{"formula": "scandium trialuminide", "sg": "#221", "case": "randomly distributed O interstitials, 2.9 per 100 lattice sites", "xc": "r2SCAN on PBEsol geometries", "rough proportion of the projected density of states (PDOS) at the Fermi energy due to scandium [%]": 69, "rough proportion of the projected density of states (PDOS) at the Fermi energy due to aluminum [%]": 29, "rough proportion of the projected density of states (PDOS) at the Fermi energy due to oxygen [%]": 1}
{"formula": "a-In–Ga–Zn–O with cation ratio In:Ga:Zn = 1:3:6", "case": "Zn atom (neighbours O at 1.85, 1.86 and 1.98 Å; nearest metal Zn at 2.73 Å; 2.29 Å from the defect) at an O vacancy (charge +1; the missing O was bonded to 1 Ga and 2 Zn; nearest metals Zn at 1.7 Å, Ga at 1.7 Å, Zn at 2.3 Å, Zn at 2.6 Å and Ga at 3.3 Å)", "xc": "LAK on r2SCAN geometries", "remark": "not checked against measurements; a learned potential made the glass; the isotropic part lacks core polarization; this form is never the stable one in HSE06", "⁶⁷Zn isotropic hyperfine parameter A_iso [MHz]": -7.9, "zinc-67 principal hyperfine parameter A of smallest magnitude [MHz]": -7.0, "principal value of A(⁶⁷Zn) with the second-largest magnitude [MHz]": -7.5, "⁶⁷Zn hyperfine coupling A_zz (largest-magnitude principal value) [MHz]": -9.3}
{"formula": "bare (110) face of RuAl", "case": "F atom (bonded to Al and Ru of the surface) of reacted SF4 (split into FS (on Ru), F (on Al) and 2 × F (on Al and Ru)), coverage 1.00 per nm²", "xc": "PBEsol ΔSCF on r2SCAN+rVV10 geometries", "remark": "not checked against measurements; other products may be lower", "F 1s binding energy plus the adsorbate-free surface's work function, minus the mean 1s binding energy of the inequivalent F atoms bonded to S in gaseous SF4 [eV]": -4.86}
{"formula": "gaseous trifluoroacetic acid (CF3COOH)", "case": "O atom (bonded to H and C), isolated molecule", "xc": "HSE06 ΔSCF on r2SCAN+rVV10 geometries", "O 1s binding energy (referenced to the vacuum level, calibrated to one measured line) [eV]": 541.38, "O 1s binding energy shift relative to O bonded to 2 H in gas-phase H2O [eV]": 1.48}
{"formula": "O migration toward the interior of θ-CuAl2 at its Al-terminated (001) surface", "case": "1.4 O atoms/nm², from its most stable site on the surface to that up to 2.15 Å deep", "xc": "BEEF-vdW + harmonic transition-state theory on rescaled rev-vdW-DF2 geometries and vibrations", "remark": "not checked against measurements", "log₁₀ k (T = 200 °C, k in s⁻¹)": -5.6, "log₁₀ k (T = 300 °C, k in s⁻¹)": -2.4, "log₁₀ k (T = 400 °C, k in s⁻¹)": -0.1}
{"formula": "α-quartz silicon dioxide", "sg": "#154", "case": "complex of an O self-interstitial and an O self-interstitial, charge +1, spin 1/2, about C2 symmetry, nucleus: Si with 4 O at 1.60 to 1.62 Å, 3.59 Å from the atom with the most spin, mean of 2 alike", "xc": "HSE", "remark": "the isotropic part lacks core polarization", "A_iso(²⁹Si) [MHz]": 0.28, "anisotropic part b of the silicon-29 hyperfine interaction (where A∥ = a + 2b) [MHz]": -0.30}
{"formula": "Ir(111) clean surface", "case": "reaction F* + H* → HF (ligand's removal by adsorbed hydrogen; following HF → F* + H*), 1.02 nm² cell", "xc": "r2SCAN+rVV10", "q_B(reacting F, TS) [e]": -0.62, "q_B(reacting H, TS) [e]": 0.32}
{"formula": "a-In–Ga–Zn–O with cation ratio In:Ga:Zn = 5:1:6", "case": "In atom (with a share of the trapped electrons; neighbours O at 2.10, 2.29 and 2.31 Å; nearest metal In at 3.26 Å; 1.68 Å from the defect) at an O vacancy holding one H (charge -1; as H on metal; the missing O was bonded to 1 In, 1 Ga and 1 Zn; nearest metals In at 1.7 Å, In at 2.0 Å, In at 2.3 Å, Zn at 2.3 Å and Zn at 3.7 Å)", "xc": "LAK on r2SCAN geometries", "remark": "such values missed their lab check, which had only other elements; a learned potential made the glass; the structure isn't a minimum in HSE06; metals trap two of the electrons, and in HSE06 such forms are almost never as stable as charge +1", "¹¹⁵In quadrupolar coupling constant C_Q [MHz]": -272, "quadrupolar asymmetry parameter η_Q": 0.73}
{"formula": "elemental silicon", "case": "complex of a substitutional Sn atom and a Si self-interstitial, charge +1, spin 1/2, about Cs symmetry, nucleus: Si with 4 Si at 2.35 to 2.44 Å and 1 Sn at 2.68 Å, 2.43 Å from the atom with the most spin, mean of 2 alike", "xc": "PBEsol on HSE06 geometries", "remark": "this charge is never the stable one", "N↑ − N↓ in the atom's Voronoi cell [electrons]": 0.033}
{"formula": "an O vacancy with added F near the interface of amorphous SiO2 on amorphous InGaZnO4 (model 2)", "case": "1.8 Å into the amorphous SiO2 from interface 2", "xc": "r²SCAN", "remark": "one site in one model; not checked against measurements", "passivation energy with respect to molecular F2 for E_F at midgap of amorphous InGaZnO4 (exothermic < 0) [eV]": -4.42, "passivation reaction energy with HF as source and 1/2 H2 as by-product, E_F at mid-gap of amorphous InGaZnO4 (negative if exothermic) [eV]": -1.60}
{"formula": "reduced-density amorphous InGaZnO4 (ρ = 5.53 g cm⁻³)", "case": "O atom (bonded to 2 In and 2 Zn at 2.03 to 2.19 Å), defect-free, quenched sample 7", "xc": "HSE06 on r2SCAN geometries", "remark": "such values missed their lab check; a learned potential made the glass", "¹⁷O C_Q [MHz]": -3.89}
{"formula": "pristine m-HfO2(-111)", "case": "ordered monolayer of the phosphonic acid C2H7O3P (R-PO(OH)2 → RPO3H* + H*, R = ethyl, H* on a surface anion), 2.29 molecules per nm², 1 per cell", "xc": "optB88-vdW on rev-vdW-DF2 geometries", "remark": "this kind of calculation missed its lab check; such changes were mostly too negative; protons moved, so the layer isn't quite the equation's product", "change in work function after coating, taken as the vacuum-level step with band bending neglected [eV]": -1.41}
{"formula": "bare Ru(0001)", "case": "reaction RuCpEt(CO)2 → Ru(C5H5)Et(CO)* + CO* (RuCpEt(CO)2 = dicarbonyl(cyclopentadienyl)(ethyl)ruthenium) at a full inhibitor layer of butanethiol (bound by BuSH → C4H9S* + ½ H2; 5.7 per nm²), 1.57 nm² cell, gas at 10 Pa", "xc": "transition-state theory on r2SCAN+rVV10", "remark": "not checked against measurements; a structure isn't fully relaxed; a surface atom is drawn up, over an unknown barrier; from a constrained structure, not a true saddle; the final products' energy is unknown; the inhibitors move aside, over an unknown barrier; with estimated vibrations", "common logarithm of the net per-site reaction rate in s⁻¹ at 150 °C, competition from other reactions ignored": -62.6, "common logarithm of the net per-site reaction rate in s⁻¹ at 250 °C, competition from other reactions ignored": -51.2, "common logarithm of the net per-site reaction rate in s⁻¹ at 350 °C, competition from other reactions ignored": -43.4}
{"formula": "Pd5AgP", "sg": "P4/mmm", "case": "r2SCAN structure", "xc": "HSE", "ρλ along the a axis at constant λ [×10⁻¹⁶ Ω m²]": 14.0, "ρ₀λ product along c (constant mean free path approximation) [×10⁻¹⁶ Ω m²]": 12.6, "resistivity scaling figure of merit ρλ (constant-λ approximation, from orientation-averaged σ) [×10⁻¹⁶ Ω m²]": 13.5}
{"formula": "reaction of MoOF4 with HCl to form MoOClF3 and HF in the gas phase", "xc": "r2SCAN-D4//ωB97X-D3(BJ)", "remark": "the same calculation in ωB97M-V missed its lab check on activation energies; part of the path wasn't followed, so the barrier may be higher", "298 K activation enthalpy for the singlet channel measured from the separated-reactant asymptote [kJ mol⁻¹]": 35.3}
{"formula": "perovskite SrTiO3:Ba (1 Ba_Sr per 8 f.u.)", "case": "stress-free, space group R3", "xc": "GGA-PBEsol", "remark": "not checked against measurements; its symmetry isn't settled", "calculated E_gap [eV]": 2.1}